Computed values

r²SCAN gives KFrH4 [P1] a ΔEf of -0.11 eV/atom.
r²SCAN predicts that Ru3PaBa4O12 [Cm] has a ΔEf of -2.51 eV/atom.